Simulation summary

| compound | space group | functional | result |
|---|---|---|---|
| C1 Fe1 Na2 O7 P1 | P2_1/m | r2SCAN+U | m* of holes at 11° from the normal to (100) 28 m₀ |
| La1 Na1 S4 U1 | Imma | r2SCAN+rVV10 shifted to the HSE06 gap | theoretical E_onset − E_g 0.00 eV; energy at which direct absorption first reaches 10 per micrometre 2.44 eV; linear absorption coefficient (direct transitions, 589 nm) 0.00 per μm; limiting efficiency of a 0.5-micrometre-thick solar cell based on the direct absorption spectrum 15.1 % |
| CaY2Ni4Ga2 | C2/m | r²SCAN | G 34.5 GPa; elastic modulus (E) 92.1 GPa; negative ratio of transverse to axial strain 0.34; ρ_calc 6.09 g/cm3; bulk modulus (K) 92.2 GPa; universal elastic anisotropy (A_U) 1.2 |
| K3 Te6 U2 V1 | C2/m | r2SCAN+rVV10 shifted to the HSE06 gap | index of refraction at 589 nm for light polarized perpendicular to the ab-plane 2.56; n_b(589 nm) 2.62; refractive index n_a at 589 nm 2.82 |
| In1 Nb14 W1 | P4/mmm | r²SCAN | niobium 4d occupation number per atom 4.2; occupied Nb 4d band centre relative to E_F -1.79 eV; tungsten 5d occupation number per atom 4.9; occupied W 5d band centre relative to E_F -2.07 eV; indium 5s occupation number per atom 1.0; occupied In 5s band centre relative to E_F -6.75 eV |
| Y2ScAlO6 | P21/c | r²SCAN | bulk modulus 196 GPa |
| K3 La3 Pa1 S8 | R-3m | r2SCAN+rVV10 | electron effective mass for density of states calculations 0.71 m₀; N_c at room temperature 1.5e+19 cm^-3; energy offset of the next same-spin conduction band 0.22 eV; energy distance to the bottom of the conduction band of opposite spin 0.08 eV; density of states effective mass of holes 9.4 m₀; 300 K effective density of valence-band states N_V 7.2e+20 cm^-3 |
| Mg1 Ni9 Zr2 | P4/mmm | r²SCAN | net magnetic moment μ 0.10 μ_B/atom |
| Al1 Bi1 Se1 | P2_1/m | HSE06 | theoretical band gap 0.90 eV |
| SrPd3Si2 | Imma | r²SCAN | palladium 4d occupation number per atom 9.4; occupied Pd 4d band centre relative to E_F -3.94 eV; silicon 3p occupation number per atom 3.0; occupied Si 3p band centre relative to E_F -4.02 eV |
| C6 Co1 N6 Na1 Rb2 | P2_1/c | r²SCAN | ΔE_f -0.23 eV/atom |
| B5 Mg1 Ni12 | Immm | r²SCAN | real permittivity ε′ at 633 nm -5.8; dielectric loss factor ε″ at 633 nm wavelength 21 |